Calculated properties

## interstitial O near the interface of monoclinic HfO2(001) on amorphous SiO2, 5.4 Å into the amorphous SiO2 from interface 2, bonded to 2 Si at charge 0, bonded to 2 Si at charge -2
r²SCAN results
remark: one site in one model; the defect moves or rebonds away from this site; not converged with the cell's size; the same calculation in HSE06 missed its lab check
thermodynamic transition level ε(0/-2) referenced to the valence band maximum of monoclinic HfO$_{2}$: 1.35 eV